Simulation summary

compound & space group & case & method & remark & result \\
\hline
Zn$_{2}$InBi$_{2}$ & I4/mmm, No. 139 & using the Zn$_{2}$InSb$_{2}$ cell parameters & r²SCAN-L & - & DOS within ~0.2 eV of E$_{F}$ 0.363 states/eV per atom \\
W$_{3}$BC$_{3}$ & Imm2, No. 44 & - & PBEsol & - & DOS within ~0.2 eV of E$_{F}$ 0.520 states/eV per atom \\
Nb$_{6}$GaSn & Pm$\bar{3}$, No. 200 & - & r²SCAN & - & DOS within ~0.2 eV of E$_{F}$ 1.458 states/eV per atom \\
Fe$_{3}$Ir & P6$_{3}$/mmc, No. 194 & - & WC & - & DOS within ~0.2 eV of E$_{F}$ 1.208 states/eV per atom \\
PtCu & Pmmn, No. 59 & - & r²SCAN & - & DOS within ~0.2 eV of E$_{F}$ 0.488 states/eV per atom; Fermi velocity averaged over the Fermi surface 5.965 10⁵ m/s \\
Ti$_{3}$V$_{2}$Hf$_{3}$ & Immm, No. 71 & at p = 4 GPa & r²SCAN & - & DOS within ~0.2 eV of E$_{F}$ 1.736 states/eV per atom \\
Ti2InN & R-3m & - & HSE06 & - & DOS within ~0.2 eV of E$_{F}$ 0.369 states/eV per atom; Fermi velocity averaged over the Fermi surface 3.397 10⁵ m/s; modulus of rigidity (Hill average) 97.22 GPa; VRH-averaged elastic modulus E 242.2 GPa; elastic stiffness coefficient c$_{11}$ 316.7 GPa; elastic stiffness coefficient c$_{12}$ 75.28 GPa \\
CrRh$_{6}$Ru & P4/mmm, No. 123 & - & MS-PBEl & - & DOS within ~0.2 eV of E$_{F}$ 0.963 states/eV per atom; near-E$_{F}$ spin polarization 20.39 %; highest spin moment of any atom 2.670 μ_B \\
Cr$_{3}$Au$_{5}$ & Cmmm, No. 65 & at p = 6 GPa & LDA & not the ground state & DOS within ~0.2 eV of E$_{F}$ 1.044 states/eV per atom; near-E$_{F}$ spin polarization 39.58 %; highest spin moment of any atom 3.374 μ_B \\
MnFeCo$_{3}$PtNi$_{2}$ & P2/m, No. 10 & - & TM & - & DOS within ~0.2 eV of E$_{F}$ 0.910 states/eV per atom; near-E$_{F}$ spin polarization -34.84 %; highest spin moment of any atom 3.132 μ_B \\
MoIr3Pt4 & I4/mmm & - & PBEsol & - & DOS within ~0.2 eV of E$_{F}$ 1.159 states/eV per atom \\
Ti$_{2}$TaRu$_{3}$ & Cmmm, No. 65 & - & LDA (VWN) & - & DOS within ~0.2 eV of E$_{F}$ 0.698 states/eV per atom \\
NbMo$_{2}$S$_{4}$ & C2/m, No. 12 & - & LDA & - & DOS within ~0.2 eV of E$_{F}$ 0.453 states/eV per atom \\
NiAgAl$_{3}$ & Cm, No. 8 & - & PBEsol & - & DOS within ~0.2 eV of E$_{F}$ 0.304 states/eV per atom \\
gray As & R-3m & at 2 GPa & rev-vdW-DF2 & - & DOS within ~0.2 eV of E$_{F}$ 0.059 states/eV per atom \\
Na$_{3}$BiSe$_{4}$ & Cmmm, No. 65 & - & PBEsol & - & DOS within ~0.2 eV of E$_{F}$ 0.406 states/eV per atom \\
Ir7Fe2 & P-31m & - & r²SCAN & not the ground state & DOS within ~0.2 eV of E$_{F}$ 1.001 states/eV per atom; near-E$_{F}$ spin polarization 6.59 %; highest spin moment of any atom 3.052 μ_B \\
PbSiP$_{2}$ & P3m1, No. 156 & -3% (0001) biaxial strain & optB88-vdW & - & DOS within ~0.2 eV of E$_{F}$ 0.094 states/eV per atom; E$_{strained}$ − E$_{unstrained}$ 19.75 meV/atom; avg. in-plane stress (+ = tension) -4.008 GPa \\
TiSe$_{2}$ & P6$_{3}$mc, No. 186 & -1.6% (0001) biaxial strain & N12 & - & DOS within ~0.2 eV of E$_{F}$ 0.351 states/eV per atom \\
UAgGa & P6$_{3}$/mmc, No. 194 & - & PBEsol+SOC & - & DOS within ~0.2 eV of E$_{F}$ 1.531 states/eV per atom; highest spin moment of any atom 2.330 μ_B; largest orbital moment magnitude on any atom 1.212 μ_B \\
Ti$_{2}$VNi$_{3}$ & R$\bar{3}$m, No. 166 & ε_[1$\bar{1}$00] = +2%, uniaxial & MS2 & - & DOS within ~0.2 eV of E$_{F}$ 1.339 states/eV per atom \\
Au & - & ε_[110] = +2.4%, uniaxial & HSE06 & - & DOS within ~0.2 eV of E$_{F}$ 0.230 states/eV per atom; Fermi velocity averaged over the Fermi surface 16.64 10⁵ m/s \\
PdSn$_{4}$ & Ccce, No. 68 & +2% (001) biaxial strain & LDA & doubtful & DOS within ~0.2 eV of E$_{F}$ 0.389 states/eV per atom \\
UReB$_{3}$ & P6$_{3}$/mmc, No. 194 & ε_[11$\bar{2}$0] = +0.8%, uniaxial & r²SCAN+SOC & - & DOS within ~0.2 eV of E$_{F}$ 0.819 states/eV per atom; E$_{strained}$ − E$_{unstrained}$ 1.243 meV/atom; σ$_{uniaxial}$ (tensile > 0) 4.099 GPa \\